Task: estimate the hybrid DFT (HSE06) result for a neutral missing copper atom (VCu) (6-fold site) in cubic CaCu7O12 (space group Im-3, no. 204) (40-atom cell).
Answer: average DOS within approximately ±0.4 eV of the Fermi level 0.206 states/eV per atom

Task: estimate the HISS result for copper at the magnesium position (CuMg) (10-fold site) in orthorhombic SrMg5Zn2 (space group Immm, no. 71) (1 in 15).
Answer: average DOS within approximately ±0.4 eV of the Fermi level 0.406 states/eV per atom

Task: estimate the rVV10 result for As substituting for Te (site 1 of 4) in HfTiSe2Te2 (space group P3m1) (1 in 12).
Answer: average DOS within approximately ±0.4 eV of the Fermi level 0.420 states/eV per atom

Task: estimate the hybrid DFT (HSE06) result for zinc at the aluminum position (ZnAl) in orthorhombic AuAl (space group Pnma, no. 62) (12.5% Zn).
Answer: average DOS within approximately ±0.4 eV of the Fermi level 0.198 states/eV per atom

Q: What does vdW-DF-cx give for tetragonal LaYP2 (space group P4/mmm, no. 123)?
A: The average DOS within approximately ±0.4 eV of the Fermi level is 0.154 states/eV per atom.

Task: estimate the optPBE-vdW result for Hf5ZrN5 (space group C2/m).
Answer: average DOS within approximately ±0.4 eV of the Fermi level 0.357 states/eV per atom

Task: estimate the MVS result for neutral titanium on the iridium site (TiIr) in tetragonal TiIrCuAl6 (space group P4mm, no. 99) (36-atom cell).
Answer: average DOS within approximately ±0.4 eV of the Fermi level 0.416 states/eV per atom

Task: estimate the DFT (r2SCAN) result for neutral lanthanum on the platinum site (LaPt) (next to 1 Ir and 6 La) in rhombohedral La6IrCoPt2 (space group R3, no. 146) (30-atom cell).
Answer: average DOS within approximately ±0.4 eV of the Fermi level 0.866 states/eV per atom